Calculated properties

HSE06+BSE gives hexagonal KICl2 (potassium iododichloride) [#194] an EB of the lowest-lying direct exciton of 2.569 eV.
DFT (PBEsol) gives Mg2In [I4/mmm] a bulk resistivity × MFP, basal plane of 8.178 10⁻¹⁶ Ω m², a c-axis resistivity scaling figure of merit (ρ0λ) of 9.227 10⁻¹⁶ Ω m², an isotropic Poisson ratio (VRH) of 0.337, a longitudinal sound speed in the polycrystalline material of 3.957 km s⁻¹, a vt (polycrystal) of 1.963 km s⁻¹ and an elastic-constant Debye temperature TD of 232.0 K.
DFT (PBEsol) gives Ti2Rh4SiGe [Cmmm] a lowest optical-branch frequency at the BZ center (negative for an imaginary mode) of 18.51 cm⁻¹.
DFT (PBEsol) predicts that monoclinic Be2HgZnTe4 [#8] has an E_f of -0.25 eV/atom.
PET-OMat-S (machine-learned potential) predicts that orthorhombic Rb2Pt3Se4 [#69] has a Hill shear modulus of 5.76 GPa, a modulus of elasticity (Hill average) of 15.69 GPa, an isotropic Poisson ratio (VRH) of 0.361, a longitudinal sound speed in the polycrystalline material of 1.982 km s⁻¹, a vt (polycrystal) of 0.924 km s⁻¹ and an elastic-constant Debye temperature TD of 100.5 K.
DFT (r2SCAN) gives trigonal Fe3PtNi2 [#156] an E_f of -0.01 eV/atom.
DFT (PBEsol) gives rhombohedral Rb3Ag3Sb2 [#166] a volume of 32.5 Å^3/atom.
hybrid DFT (HSE06) predicts that LiScTe2 [P-3m1] has an E_f of -1.41 eV/atom.
HISS predicts that trigonal CaScCu2Pb2 [#164] ((0001) in-plane biaxial strain of +1.5%) has a lowest optical-branch frequency at the BZ center (negative for an imaginary mode) of 57.91 cm⁻¹.
r²SCAN+rVV10 predicts that tetragonal Hf2RhPt3 [#99] (in the Hf2RhAu3 lattice) has a computed Eg of 0.00 eV.
AM05 predicts that cubic LaNiBi [#216] (remark: doubtful) has a static εr of 26.4.
vdW-DF-C09 gives tetragonal MgAu5As [#123] (remark: doubtful) an electronic density of states near the Fermi level (within about 0.2 eV) of 0.308 states/eV per atom.
hybrid DFT (HSE06) predicts that trigonal Mg3STe2 [#164] ((10-10) in-plane biaxial strain of -1%) has a computed Eg^dir of 2.005 eV, a strain-induced change in total energy of 1.702 meV atom⁻¹ and a mean biaxial stress (tension positive) of -1.199 GPa.
DFT (PBEsol) predicts that orthorhombic GaAl2N3 [#71] (-2.4% [010] uniaxial strain) has a lowest optical-branch frequency at the BZ center (negative for an imaginary mode) of 178.7 cm⁻¹, a direction-averaged lattice contribution to the thermal conductivity at room temperature of 26.40 W/m-K and a lattice thermal conductivity (κxx + κyy + κzz)/3 at room temperature with one isotope per element of 26.62 W/m-K.
DFT (r2SCAN) predicts that monoclinic ordered Sr0.2Ca0.8O [#12] has an E_f of -3.15 eV/atom.
TASK gives cubic Rb2NaAsCl6 [#225] a computed Eg^dir of 4.213 eV.